Calculations on the reaction RuCp2 → C10H9Ru* + H* (by C-H scission; RuCp2 = bis(cyclopentadienyl)ruthenium) at a full inhibitor layer of bis(dimethylamino)dimethylsilane (bound by SiMe2(NMe2)2 → SiC6H17N2* + ½ H2; 1.9 per nm²) on clean Ru(0001) surface (10 Pa gas pressure, 1.57 nm² cell) with transition-state theory on optB88-vdW//r²SCAN+rVV10 (remark: not checked against measurements; an unconfirmed saddle; the inhibitors move aside, over an unknown barrier; with estimated vibrations) yield a kB T² d ln k/dT for the reaction from the adsorbed state at 250 °C of 1.38 eV, a common logarithm of the forward reaction rate coefficient (per second, from the adsorbed state) at 250 °C of -1.2, a log kb (base 10, backward reaction, s⁻¹) at 250 °C of 7.7 and a log10 of the reactive sticking coefficient at 250 °C of -10.1.

With transition-state theory on optB88-vdW//r²SCAN+rVV10, we obtain for the reaction O-H* + Al(iBu)3 → O-Al(iBu)2* + isobutane (Al(iBu)3 = triisobutylaluminium) on model SiOCH: methylated a-SiO2, 2.8 Si-CH3 nm⁻², 1.4 OH nm⁻² (10 Pa gas pressure, 1.45 nm² cell) (remark: r2SCAN+rVV10 missed its lab check on sticking probabilities; crowded by its periodic images; one patch of a glass that a learned potential made; the slab may have a lower form) a kB T² d ln k/dT for the reaction from the adsorbed state at 250 °C of 0.23 eV and a common logarithm of the forward reaction rate coefficient (per second, from the adsorbed state) at 250 °C of 10.9.

Calculations on the reaction [C6H6N]* + Hf(MeCp)2Me2 → Me* + [C6H6N]Hf(MeCp)2Me (Hf(MeCp)2Me2 = dimethylbis(methylcyclopentadienyl)hafnium) at a full inhibitor layer of aniline (bound by aniline + OH* → C6H6N* + H2O; 4.2 per nm²), less one molecule per cell, on amorphous HfO2 surface with an OH density of 6.7 nm⁻² (10 Pa gas pressure, 1.19 nm² cell) with transition-state theory on HSE06-D3(BJ)//r²SCAN+rVV10 (remark: not checked against measurements; from a constrained structure, not a true saddle; one patch of a glass that a learned potential made; with estimated vibrations) yield a kB T² d ln k/dT for the reaction from the adsorbed state at 250 °C of 1.84 eV, a common logarithm of the forward reaction rate coefficient (per second, from the adsorbed state) at 250 °C of -6.5, a log kb (base 10, backward reaction, s⁻¹) at 250 °C of -2.4 and a log10 of the reactive sticking coefficient at 250 °C of -17.2.

With transition-state theory on ωB97M-V//r²SCAN+rVV10, we obtain for the reaction O-H* + MoO2Cl2 → O-MoO2Cl* + HCl at a full inhibitor layer of chlorotrimethylsilane (bound by SiMe3Cl + H* → SiC3H9* + HCl; 2.7 per nm²) on amorphous Al2O3 surface with an OH density of 7.2 nm⁻² (10 Pa gas pressure, 1.11 nm² cell) (remark: not checked against measurements; one patch of a glass that a learned potential made; the slab has a lower form; with estimated vibrations) a kB T² d ln k/dT for the reaction from the adsorbed state at 400 °C of 0.82 eV, a common logarithm of the forward reaction rate coefficient (per second, from the adsorbed state) at 400 °C of 7.1, a log kb (base 10, backward reaction, s⁻¹) at 400 °C of 8.3 and a log10 of the reactive sticking coefficient at 400 °C of -6.6.

Calculations on the reaction [C5H7O2]* + Ru(tmm)(CO)3 → [C5H7O2]Ru(tmm)(CO)2* + CO (Ru(tmm)(CO)3 = tricarbonyl(trimethylenemethane)ruthenium) at a full inhibitor layer of acetylacetone (enol) (bound by Hacac + NH2* → C5H7O2* + NH3; 3.4 per nm²) on amorphous Si3N4 with surface densities of 4.3 NH2 and 4.3 NH per nm² (10 Pa gas pressure, 1.16 nm² cell) with transition-state theory on rev-vdW-DF2//r²SCAN+rVV10 (remark: not checked against measurements; from a constrained structure, not a true saddle; its edge-sharing tetrahedra may be unusually reactive; one patch of a glass that a learned potential made; the slab has a lower form; with estimated vibrations) yield a kB T² d ln k/dT for the reaction from the adsorbed state at 250 °C of 1.82 eV, a common logarithm of the forward reaction rate coefficient (per second, from the adsorbed state) at 250 °C of -4.1, a log kb (base 10, backward reaction, s⁻¹) at 250 °C of 5.5 and a log10 of the reactive sticking coefficient at 250 °C of -18.7.

With transition-state theory on r²SCAN+rVV10, we obtain for the reaction Mo(NMe2)4 → C8H23MoN4* + H* (by C-H scission; Mo(NMe2)4 = tetrakis(dimethylamido)molybdenum) at a full inhibitor layer of acetylacetone (enol) (bound by Hacac → C5H7O2* + ½ H2; 3.3 per nm²), less one molecule per cell, on bare Mo(110) (1.54 nm² cell, gas at 10 Pa) (remark: not checked against measurements; an unconfirmed saddle; with estimated vibrations) a kB T² d ln k/dT for the reaction from the adsorbed state at 250 °C of 0.84 eV, a log10 of the forward prefactor in s⁻¹ at 250 °C, with the adsorbed state as the initial state of 9.4, a common logarithm of the forward reaction rate coefficient (per second, from the adsorbed state) at 250 °C of 1.3, a log kb (base 10, backward reaction, s⁻¹) at 250 °C of 1.0 and a log10 of the reactive sticking coefficient at 250 °C of -9.6.

Calculations on the reaction MoO2Cl2 → MoO2Cl2* (between the inhibitors) at a full inhibitor layer of 1-hexyne (bound by BuCCH → C6H9* + ½ H2; 5.6 per nm²), less one molecule per cell, on clean TiN(100) (10 Pa gas pressure, 1.78 nm² cell) with transition-state theory on r²SCAN+rVV10 (remark: not checked against measurements; from a constrained structure, not a true saddle; the top may be a constrained point on the way into the layer; with estimated vibrations) yield a kB T² d ln k/dT for the reaction from the adsorbed state at 400 °C of 0.30 eV, a log10 of the forward prefactor in s⁻¹ at 400 °C, with the adsorbed state as the initial state of 12.2, a common logarithm of the forward reaction rate coefficient (per second, from the adsorbed state) at 400 °C of 9.9, a log kb (base 10, backward reaction, s⁻¹) at 400 °C of -18.0 and a log10 of the reactive sticking coefficient at 400 °C of -2.5.

With transition-state theory on rev-vdW-DF2//r²SCAN+rVV10, we obtain for the reaction Hf(MeCp)2Me2 → C14H19Hf* + H* (by C-H scission; Hf(MeCp)2Me2 = dimethylbis(methylcyclopentadienyl)hafnium) at a full inhibitor layer of aniline (bound by aniline → C6H6N* + ½ H2; 2.0 per nm²), less one molecule per cell, on clean W(110) surface (10 Pa gas pressure, 1.48 nm² cell) (remark: not checked against measurements; an unconfirmed saddle; with estimated vibrations) a kB T² d ln k/dT for the reaction from the adsorbed state at 250 °C of 0.25 eV, a common logarithm of the forward reaction rate coefficient (per second, from the adsorbed state) at 250 °C of 10.7, a log kb (base 10, backward reaction, s⁻¹) at 250 °C of 1.2 and a log10 of the reactive sticking coefficient at 250 °C of 0.0.